At the PBEsol level, the band of the bend of SiH bonded to two N and O (the higher in wavenumber of 2 such; one mode per cell) at the reacting site after the step Hf-O-H* + SiH(NMe2)3 → Hf-O-SiH(NMe2)2* + HNMe2 (earlier: HfCl4 binds at O-H and loses Cl as HCl, then H2O replaces the grafted group's Cl with OH, releasing HCl (three times)) on hydroxylated (101) face of α-cristobalite SiO₂ with 4.9 OH nm⁻² present as single silanols (1.6 nm² surface cell) (remark: such values missed their lab check in r2SCAN+rVV10; the product may have lower forms) shows a band position (harmonic approximation) of 825 1/cm.